Relaxed structures from a DFT study of P on Si's site at the C core of the Frank partial of vacancy type in SiC (P63mc)

They can include metastable forms and reference structures, such as a clean host or a free molecule. Learned potentials proposed many of the starting structures, and made any amorphous part.

The defect in the dipole's cell (C360PSi359, charge +1), relaxed in r2SCAN:
720
Lattice="15.9459 -19.0004 0.0069 16.0182 19.0004 0.1043 0 0 12.3107" pbc="T T T"
C 15.936 -9.073 0.031
Si 19.474 -8.437 0.049
C 21.253 -9.001 0.052
C 14.197 -6.486 0.051
C 19.483 -6.549 0.073
Si 15.985 -5.931 0.07
Si 21.237 -5.868 0.075
C 16.033 -4.059 0.107
C 21.255 -4.002 0.096
C 10.71 -3.699 0.069
Si 17.799 -3.439 0.112
Si 12.555 -3.341 0.106
C 8.995 2.806 0.121
Si 21.25 3.992 0.148
C 10.686 5.597 0.117
Si 7.112 5.74 0.066
C 16.01 5.93 0.124
C 21.276 5.854 0.107
Si 12.463 6.375 0.12
Si 17.772 6.573 0.116
C 7.127 7.644 0.064
C 12.468 8.25 0.097
C 17.768 8.465 0.091
Si 10.66 8.679 0.087
Si 15.992 9.079 0.091
C 10.663 10.559 0.065
C 17.876 -1.565 0.152
C 12.696 -1.509 0.191
Si 16.139 -0.936 0.163
Si 21.362 -0.914 0.152
C 16.125 0.929 0.196
Si 14.394 1.551 0.211
Si 19.542 1.552 0.224
C 14.295 3.408 0.165
C 19.493 3.422 0.158
Si 10.757 3.752 0.157
Si 16.037 4.058 0.155
Si 10.989 -0.906 0.251
C 11.004 0.904 0.304
C 21.278 0.916 0.306
P 9.263 1.03 0.371
Si 6.336 0.246 1.214
C 4.493 -0.354 1.343
C 25.257 0.462 1.345
C 8 -3.314 1.402
C 2.628 -2.898 1.442
Si 4.454 -2.305 1.415
Si 0.784 0.325 1.423
C 16.779 -16.752 1.467
C 18.615 -14.2 1.518
C 13.231 -14.035 1.499
Si 15.029 -13.486 1.512
Si 20.4 -13.518 1.546
C 15.041 -11.568 1.542
C 9.73 -11.094 1.517
Si 13.285 -10.82 1.536
C 7.945 -8.381 1.5
Si 11.514 -8.145 1.538
C 6.165 -5.67 1.474
Si 7.97 -5.226 1.46
Si 24.23 -1.104 1.539
C 30.891 -0.305 1.535
Si 27.184 0.533 1.478
C 6.344 2.285 1.475
Si 2.657 2.88 1.467
C 20.4 -11.591 1.573
Si 18.605 -10.996 1.561
C 18.599 -9.098 1.581
C 13.266 -8.927 1.555
C 23.925 -8.753 1.6
Si 16.83 -8.457 1.577
Si 22.118 -8.309 1.596
C 16.846 -6.568 1.605
C 22.119 -6.441 1.611
C 11.521 -6.26 1.556
Si 18.612 -5.939 1.615
Si 13.342 -5.833 1.593
Si 23.866 -5.713 1.601
C 18.649 -4.065 1.644
C 13.401 -3.981 1.64
C 23.845 -3.893 1.598
Si 20.399 -3.406 1.643
Si 9.816 -3.021 1.615
Si 25.498 -2.978 1.592
C 29.109 -2.933 1.565
C 27.364 2.523 1.561
Si 29.184 3.028 1.573
Si 8.025 3.293 1.644
Si 23.877 3.803 1.577
C 8.033 5.196 1.609
C 23.932 5.65 1.588
Si 25.753 6.007 1.6
Si 9.777 6.094 1.648
Si 20.415 6.511 1.643
C 9.797 7.974 1.628
Si 7.982 8.37 1.604
C 15.123 8.422 1.635
C 20.417 8.394 1.621
Si 23.994 8.727 1.608
Si 13.33 8.941 1.632
Si 18.655 9.079 1.625
C 13.319 10.84 1.607
C 18.641 10.979 1.606
Si 11.51 11.297 1.602
Si 22.202 11.417 1.601
Si 16.857 11.635 1.603
C 11.495 13.212 1.589
C 16.841 13.557 1.582
Si 13.216 14.088 1.58
Si 18.637 14.175 1.575
Si 14.969 16.756 1.553
Si 15.188 -3.42 1.652
C 15.281 -1.554 1.7
C 20.493 -1.545 1.685
Si 13.558 -0.92 1.73
Si 18.736 -0.938 1.696
Si 16.962 1.562 1.733
C 11.68 3.314 1.707
C 16.897 3.438 1.697
C 22.092 3.361 1.691
Si 13.417 3.991 1.699
Si 18.644 4.057 1.692
C 13.371 5.838 1.664
C 18.641 5.933 1.659
Si 15.128 6.537 1.659
C 9.956 -1.181 1.817
C 13.557 0.923 1.752
C 18.697 0.927 1.753
Si 11.828 1.507 1.829
Si 22.169 1.516 1.883
C 8.799 -0.087 2.049
C 7.302 -0.545 2.578
Si 24.478 1.277 2.832
Si 7.182 -2.511 2.894
Si 3.56 0.309 2.917
C 14.038 -16.69 3.003
Si 15.869 -16.096 3.012
C 15.911 -14.171 3.046
Si 12.38 -13.295 3.043
Si 8.847 -7.847 3.039
C 8.834 -5.945 3.017
Si 5.313 -4.945 3.006
C 5.348 -2.995 2.964
C 1.717 -0.323 2.951
C 28.057 -0.269 3.039
C 3.583 2.239 2.997
Si 5.394 2.911 3.026
Si 17.709 -13.555 3.061
C 17.716 -11.637 3.093
C 12.383 -11.381 3.07
Si 15.941 -10.968 3.087
Si 21.264 -10.889 3.12
Si 10.636 -10.566 3.06
C 15.936 -9.073 3.109
C 21.253 -9.001 3.129
C 10.6 -8.673 3.07
Si 14.179 -8.365 3.101
Si 19.474 -8.437 3.127
Si 24.798 -8.044 3.14
C 14.197 -6.486 3.129
C 24.8 -6.174 3.138
Si 15.984 -5.931 3.147
Si 10.663 -5.572 3.096
Si 26.521 -5.27 3.134
C 10.712 -3.704 3.147
Si 22.993 -3.318 3.137
C 26.493 -3.34 3.128
Si 28.157 -2.333 3.099
C 23.157 -1.421 3.111
Si 29.957 0.357 3.071
C 24.697 3.096 3.094
Si 26.542 3.328 3.111
C 5.381 4.869 3.077
C 26.6 5.251 3.135
Si 7.116 5.738 3.141
Si 23.074 6.333 3.139
C 7.128 7.644 3.138
C 23.076 8.208 3.145
C 10.663 10.559 3.142
C 21.304 10.851 3.143
C 15.974 10.982 3.146
Si 14.174 11.553 3.142
Si 19.538 11.589 3.14
C 14.147 13.494 3.122
C 19.529 13.511 3.118
Si 15.927 14.189 3.117
C 15.902 16.119 3.094
Si 17.725 16.752 3.082
C 19.482 -6.549 3.15
Si 21.237 -5.868 3.153
C 16.033 -4.06 3.185
C 21.255 -4.001 3.173
Si 17.798 -3.439 3.19
Si 12.555 -3.34 3.185
C 17.876 -1.565 3.23
Si 16.138 -0.937 3.242
Si 21.361 -0.914 3.23
C 8.987 2.855 3.196
C 14.294 3.407 3.242
C 19.493 3.422 3.235
Si 10.734 3.747 3.236
Si 21.25 3.992 3.225
Si 16.036 4.057 3.232
C 10.689 5.6 3.194
C 16.01 5.929 3.202
C 21.276 5.854 3.184
Si 12.46 6.375 3.199
Si 17.772 6.573 3.194
C 12.468 8.251 3.175
C 17.768 8.465 3.169
Si 10.66 8.679 3.165
Si 21.321 8.959 3.156
Si 15.992 9.079 3.169
C 12.699 -1.513 3.269
Si 10.995 -0.877 3.332
C 16.123 0.929 3.27
Si 14.39 1.549 3.287
Si 19.542 1.552 3.302
C 11.045 0.912 3.381
C 21.278 0.916 3.383
Si 9.229 1.025 3.488
Si 6.349 0.247 4.301
C 4.493 -0.352 4.419
C 25.257 0.462 4.423
C 16.78 -16.752 4.545
Si 7.97 -5.223 4.537
C 8 -3.312 4.479
C 2.628 -2.898 4.519
Si 4.455 -2.302 4.493
Si 0.784 0.325 4.5
Si 2.658 2.88 4.545
C 18.616 -14.2 4.596
C 13.231 -14.035 4.577
Si 15.029 -13.486 4.589
Si 20.402 -13.518 4.624
C 15.041 -11.568 4.62
C 9.73 -11.094 4.595
Si 18.606 -10.997 4.639
Si 13.285 -10.82 4.613
C 13.266 -8.927 4.633
C 7.945 -8.382 4.578
Si 11.514 -8.145 4.616
C 11.521 -6.261 4.635
C 6.165 -5.67 4.552
C 29.109 -2.933 4.643
Si 24.23 -1.104 4.617
C 30.891 -0.305 4.613
Si 27.184 0.533 4.555
C 6.346 2.288 4.555
C 27.364 2.523 4.639
Si 14.969 16.756 4.63
C 20.401 -11.591 4.65
C 18.599 -9.098 4.659
C 23.924 -8.753 4.677
Si 16.83 -8.457 4.655
Si 22.118 -8.309 4.674
C 16.845 -6.568 4.683
C 22.119 -6.441 4.689
Si 18.612 -5.938 4.693
Si 13.342 -5.833 4.671
Si 23.866 -5.713 4.678
C 18.648 -4.065 4.722
C 13.4 -3.983 4.719
C 23.845 -3.893 4.676
Si 15.187 -3.42 4.73
Si 20.399 -3.406 4.721
Si 9.819 -3.014 4.691
Si 25.498 -2.978 4.67
Si 29.185 3.028 4.651
Si 8.033 3.307 4.71
Si 23.877 3.803 4.655
C 8.029 5.212 4.694
C 23.932 5.65 4.666
C 13.372 5.839 4.741
C 18.641 5.932 4.736
Si 25.753 6.007 4.678
Si 9.777 6.096 4.725
Si 15.127 6.537 4.737
Si 20.415 6.511 4.721
C 9.797 7.977 4.706
Si 7.982 8.37 4.682
C 15.123 8.422 4.712
C 20.417 8.394 4.699
Si 23.994 8.727 4.685
Si 13.33 8.942 4.709
Si 18.655 9.079 4.703
C 13.319 10.84 4.685
C 18.641 10.979 4.683
Si 11.51 11.297 4.679
Si 22.202 11.418 4.679
Si 16.857 11.635 4.681
C 11.495 13.212 4.666
C 16.841 13.557 4.659
Si 13.216 14.088 4.658
Si 18.637 14.176 4.652
C 15.282 -1.555 4.779
C 20.493 -1.545 4.763
Si 13.558 -0.918 4.808
Si 18.735 -0.938 4.773
C 13.571 0.925 4.837
C 18.696 0.927 4.83
Si 16.961 1.562 4.81
C 11.68 3.318 4.784
C 16.896 3.438 4.775
C 22.092 3.361 4.769
Si 13.413 3.99 4.776
Si 18.643 4.056 4.77
C 9.956 -1.183 4.89
Si 11.835 1.505 4.894
Si 22.168 1.516 4.961
C 8.769 -0.074 5.117
C 7.288 -0.557 5.676
Si 24.478 1.277 5.91
C 5.346 -2.999 6.042
Si 7.178 -2.509 5.973
C 1.716 -0.323 6.029
Si 3.561 0.309 5.993
C 14.038 -16.69 6.081
Si 15.869 -16.096 6.089
C 15.912 -14.171 6.123
Si 17.709 -13.555 6.139
Si 12.38 -13.295 6.121
C 12.383 -11.38 6.148
Si 10.636 -10.566 6.138
C 10.6 -8.672 6.149
Si 8.847 -7.846 6.117
C 8.833 -5.944 6.095
Si 5.311 -4.946 6.083
C 28.057 -0.268 6.116
Si 29.957 0.357 6.149
C 3.583 2.239 6.075
Si 5.397 2.911 6.103
C 17.716 -11.637 6.17
Si 15.941 -10.968 6.164
Si 21.263 -10.886 6.198
C 15.936 -9.073 6.187
C 21.253 -9 6.207
Si 14.179 -8.365 6.179
Si 19.473 -8.436 6.204
Si 24.798 -8.044 6.218
C 14.197 -6.487 6.207
C 19.482 -6.548 6.228
C 24.8 -6.174 6.216
Si 15.984 -5.931 6.225
Si 21.237 -5.868 6.231
Si 10.662 -5.571 6.174
Si 26.521 -5.27 6.212
C 10.711 -3.705 6.226
Si 22.993 -3.318 6.214
C 26.493 -3.34 6.206
Si 28.157 -2.333 6.177
C 23.157 -1.421 6.188
C 24.697 3.096 6.172
Si 26.542 3.328 6.188
C 5.381 4.87 6.155
C 26.6 5.251 6.212
Si 7.114 5.745 6.22
Si 23.074 6.333 6.216
C 7.127 7.649 6.219
C 23.076 8.208 6.223
C 17.768 8.465 6.246
Si 10.66 8.68 6.242
Si 21.321 8.959 6.233
Si 15.992 9.079 6.246
C 10.663 10.56 6.22
C 21.304 10.85 6.22
C 15.974 10.982 6.224
Si 14.174 11.553 6.22
Si 19.537 11.588 6.218
C 14.147 13.494 6.2
C 19.528 13.51 6.195
Si 15.927 14.189 6.194
C 15.902 16.118 6.172
Si 17.725 16.752 6.16
C 16.033 -4.06 6.263
C 21.255 -4.002 6.251
Si 17.798 -3.439 6.268
Si 12.552 -3.338 6.262
C 17.876 -1.565 6.308
C 12.695 -1.512 6.347
Si 16.139 -0.936 6.32
Si 21.361 -0.914 6.308
C 8.989 2.86 6.271
C 14.295 3.408 6.32
C 19.493 3.422 6.313
Si 10.734 3.746 6.309
Si 21.249 3.992 6.303
Si 16.035 4.057 6.31
C 10.689 5.601 6.272
C 16.011 5.93 6.28
C 21.275 5.854 6.262
Si 12.459 6.375 6.275
Si 17.772 6.573 6.271
C 12.468 8.251 6.252
Si 10.986 -0.874 6.4
C 16.128 0.929 6.351
Si 14.396 1.55 6.365
Si 19.541 1.551 6.379
C 11.043 0.915 6.453
C 21.277 0.916 6.461
Si 9.224 1.023 6.549
Si 6.347 0.236 7.378
C 4.491 -0.355 7.498
C 25.257 0.462 7.501
C 16.78 -16.752 7.622
C 6.164 -5.67 7.63
Si 7.969 -5.222 7.615
C 7.997 -3.312 7.558
C 2.627 -2.899 7.597
Si 4.453 -2.305 7.569
Si 0.784 0.325 7.578
Si 27.184 0.533 7.633
C 6.346 2.286 7.632
Si 2.658 2.88 7.622
C 18.616 -14.2 7.674
C 13.231 -14.035 7.654
Si 15.029 -13.486 7.667
Si 20.402 -13.518 7.701
C 15.041 -11.568 7.697
C 20.401 -11.59 7.729
C 9.73 -11.094 7.673
Si 18.606 -10.996 7.717
Si 13.285 -10.82 7.691
C 18.599 -9.098 7.737
C 13.265 -8.927 7.71
Si 16.83 -8.457 7.733
C 7.945 -8.381 7.656
Si 11.514 -8.144 7.694
C 11.52 -6.26 7.714
Si 13.341 -5.832 7.749
Si 25.498 -2.978 7.747
C 29.109 -2.933 7.721
Si 24.23 -1.104 7.695
C 30.89 -0.305 7.69
C 27.364 2.523 7.717
Si 29.185 3.028 7.729
Si 23.877 3.803 7.732
C 23.932 5.65 7.743
C 11.495 13.212 7.744
C 16.84 13.557 7.737
Si 13.216 14.088 7.735
Si 18.637 14.175 7.73
Si 14.969 16.755 7.708
C 23.924 -8.753 7.756
Si 22.118 -8.309 7.751
C 16.846 -6.568 7.761
C 22.119 -6.441 7.766
Si 18.612 -5.938 7.77
Si 23.866 -5.713 7.756
C 18.649 -4.065 7.8
C 13.399 -3.981 7.797
C 23.845 -3.893 7.753
Si 15.186 -3.419 7.808
Si 20.399 -3.406 7.799
Si 9.816 -3.012 7.767
C 20.493 -1.545 7.84
Si 8.032 3.309 7.778
C 22.092 3.361 7.846
Si 18.643 4.057 7.847
C 8.028 5.214 7.772
C 13.372 5.84 7.819
C 18.641 5.933 7.814
Si 25.753 6.007 7.756
Si 9.777 6.096 7.801
Si 15.128 6.537 7.814
Si 20.415 6.511 7.799
C 9.797 7.977 7.784
Si 7.982 8.37 7.761
C 15.123 8.422 7.79
C 20.417 8.394 7.776
Si 23.994 8.727 7.763
Si 13.33 8.942 7.786
Si 18.655 9.079 7.78
C 13.319 10.84 7.763
C 18.641 10.978 7.761
Si 11.51 11.297 7.757
Si 22.202 11.418 7.756
Si 16.857 11.634 7.758
C 15.28 -1.554 7.857
Si 13.556 -0.917 7.882
Si 18.735 -0.938 7.851
C 13.571 0.925 7.915
C 18.697 0.927 7.909
Si 16.961 1.562 7.89
C 11.68 3.319 7.861
C 16.896 3.438 7.853
Si 13.414 3.991 7.852
C 9.95 -1.18 7.968
Si 11.835 1.507 7.959
Si 22.168 1.516 8.038
C 8.765 -0.072 8.205
C 7.281 -0.554 8.768
Si 24.478 1.277 8.987
C 5.344 -3 9.12
Si 7.175 -2.51 9.051
C 1.716 -0.323 9.107
Si 3.56 0.307 9.069
C 14.038 -16.69 9.158
Si 15.869 -16.096 9.167
C 15.911 -14.171 9.201
Si 17.709 -13.555 9.216
Si 12.38 -13.295 9.198
C 17.716 -11.637 9.248
C 12.382 -11.38 9.225
Si 15.941 -10.968 9.242
Si 10.636 -10.566 9.215
C 10.6 -8.673 9.226
Si 8.847 -7.846 9.194
C 8.833 -5.943 9.173
Si 5.311 -4.947 9.16
C 28.058 -0.268 9.194
Si 29.957 0.357 9.226
C 3.583 2.238 9.152
Si 5.395 2.911 9.176
C 24.697 3.095 9.25
C 5.381 4.869 9.234
C 15.902 16.118 9.25
Si 17.724 16.751 9.237
Si 21.264 -10.888 9.277
C 15.936 -9.073 9.264
C 21.254 -9.001 9.285
Si 14.179 -8.365 9.257
Si 19.474 -8.437 9.282
Si 24.798 -8.044 9.296
C 14.197 -6.486 9.285
C 19.483 -6.549 9.306
C 24.8 -6.174 9.294
Si 15.984 -5.931 9.303
Si 21.237 -5.868 9.308
Si 10.661 -5.568 9.253
Si 26.521 -5.27 9.29
C 16.033 -4.059 9.34
C 21.255 -4.001 9.329
C 10.708 -3.698 9.306
Si 17.798 -3.439 9.345
Si 12.551 -3.337 9.339
Si 22.993 -3.318 9.292
C 26.493 -3.34 9.283
Si 28.157 -2.333 9.255
C 23.157 -1.421 9.266
C 8.99 2.867 9.345
Si 26.542 3.328 9.266
C 26.6 5.251 9.29
C 10.689 5.602 9.35
Si 7.115 5.738 9.299
C 21.276 5.854 9.34
Si 23.074 6.333 9.294
Si 17.772 6.573 9.349
C 7.128 7.644 9.3
C 23.076 8.208 9.3
C 12.468 8.251 9.33
C 17.768 8.465 9.324
Si 10.66 8.679 9.32
Si 21.321 8.959 9.311
Si 15.992 9.079 9.324
C 10.663 10.559 9.298
C 21.303 10.851 9.298
C 15.974 10.982 9.302
Si 14.174 11.553 9.297
Si 19.537 11.588 9.296
C 14.146 13.494 9.277
C 19.527 13.509 9.273
Si 15.927 14.188 9.272
C 17.876 -1.565 9.386
C 12.692 -1.51 9.425
Si 16.138 -0.936 9.397
Si 21.362 -0.914 9.385
C 16.124 0.929 9.431
Si 14.391 1.55 9.443
C 14.294 3.408 9.398
C 19.493 3.422 9.391
Si 10.736 3.751 9.384
Si 21.25 3.992 9.381
Si 16.036 4.057 9.388
C 16.01 5.93 9.357
Si 12.46 6.376 9.352
Si 10.983 -0.873 9.472
C 11.045 0.916 9.525
C 21.278 0.916 9.539
Si 19.542 1.552 9.458
Si 9.235 1.041 9.606
Si 6.339 0.239 10.453
C 7.996 -3.31 10.638
Si 4.452 -2.307 10.647
C 4.491 -0.356 10.576
C 25.257 0.462 10.578
C 16.779 -16.752 10.7
C 13.231 -14.035 10.732
Si 15.029 -13.486 10.744
C 7.945 -8.381 10.733
C 6.165 -5.669 10.708
Si 7.969 -5.223 10.693
C 2.626 -2.9 10.675
Si 0.784 0.325 10.655
Si 27.184 0.533 10.711
C 6.343 2.284 10.708
Si 2.657 2.88 10.699
C 18.615 -14.2 10.751
Si 20.4 -13.518 10.779
C 15.041 -11.568 10.775
C 20.4 -11.591 10.806
C 9.73 -11.094 10.75
Si 18.605 -10.996 10.794
Si 13.285 -10.82 10.769
C 18.599 -9.098 10.814
C 13.265 -8.927 10.788
C 23.925 -8.753 10.834
Si 16.83 -8.457 10.81
Si 22.118 -8.309 10.829
Si 11.514 -8.145 10.771
C 16.846 -6.568 10.838
C 22.119 -6.441 10.844
C 11.52 -6.26 10.79
Si 18.612 -5.939 10.848
Si 13.342 -5.832 10.826
Si 23.866 -5.713 10.834
C 23.845 -3.893 10.831
Si 9.81 -3.008 10.847
Si 25.498 -2.978 10.825
C 29.109 -2.933 10.798
Si 24.23 -1.104 10.772
C 30.89 -0.305 10.768
C 27.364 2.523 10.794
Si 29.184 3.028 10.806
Si 8.021 3.292 10.846
Si 23.877 3.803 10.81
C 23.932 5.65 10.821
Si 25.753 6.007 10.833
Si 7.982 8.37 10.839
Si 23.994 8.727 10.841
C 13.319 10.84 10.841
C 18.641 10.978 10.839
Si 11.51 11.297 10.835
Si 22.202 11.418 10.834
Si 16.857 11.634 10.836
C 11.495 13.212 10.822
C 16.84 13.557 10.815
Si 13.216 14.088 10.813
Si 18.637 14.174 10.807
Si 14.969 16.755 10.786
C 18.649 -4.065 10.877
C 13.4 -3.981 10.874
Si 15.187 -3.42 10.885
Si 20.399 -3.406 10.876
C 15.28 -1.554 10.934
C 20.493 -1.545 10.918
Si 18.736 -0.938 10.929
C 11.679 3.315 10.94
C 16.897 3.438 10.93
C 22.092 3.361 10.924
Si 13.418 3.991 10.931
Si 18.644 4.057 10.925
C 8.032 5.197 10.859
C 13.371 5.838 10.897
C 18.641 5.933 10.892
Si 9.777 6.094 10.879
Si 15.128 6.537 10.892
Si 20.415 6.511 10.876
C 9.797 7.974 10.862
C 15.123 8.422 10.868
C 20.417 8.394 10.854
Si 13.33 8.942 10.864
Si 18.655 9.079 10.858
Si 13.556 -0.919 10.958
C 13.561 0.923 10.999
C 18.697 0.927 10.987
Si 11.832 1.507 11.027
Si 16.962 1.562 10.967
C 9.947 -1.164 11.056
Si 22.169 1.516 11.116
C 8.767 -0.047 11.307
C 7.284 -0.538 11.847
Si 7.178 -2.509 12.133
Si 3.559 0.308 12.148
Si 24.478 1.277 12.065
C 14.038 -16.69 12.236
Si 15.869 -16.096 12.245
C 8.834 -5.944 12.25
Si 5.312 -4.946 12.238
C 5.346 -2.997 12.198
C 1.717 -0.323 12.185
C 3.583 2.238 12.23
C 15.911 -14.171 12.278
Si 17.708 -13.555 12.294
Si 12.38 -13.295 12.276
C 17.716 -11.637 12.326
C 12.383 -11.381 12.303
Si 15.941 -10.968 12.319
Si 10.636 -10.566 12.293
C 10.6 -8.673 12.303
Si 14.179 -8.365 12.334
Si 8.847 -7.847 12.272
Si 10.662 -5.571 12.328
Si 28.157 -2.333 12.332
C 23.157 -1.421 12.344
C 28.057 -0.268 12.272
Si 29.957 0.357 12.304
Si 5.393 2.913 12.256
C 24.697 3.096 12.327
Si 26.542 3.328 12.344
C 5.379 4.869 12.311
Si 15.927 14.189 12.35
C 15.902 16.118 12.327
Si 17.724 16.751 12.315
Si 21.263 -10.888 12.354
Si 24.798 -8.044 12.374
C 24.8 -6.174 12.372
Si 26.521 -5.27 12.367
Si 22.993 -3.318 12.37
C 26.493 -3.34 12.361
C 26.6 5.251 12.368
Si 23.074 6.333 12.372
C 23.076 8.208 12.378
Si 21.321 8.959 12.389
C 21.304 10.851 12.376
C 15.974 10.982 12.38
Si 14.174 11.553 12.375
Si 19.538 11.588 12.373
C 14.147 13.494 12.355
C 19.529 13.511 12.351
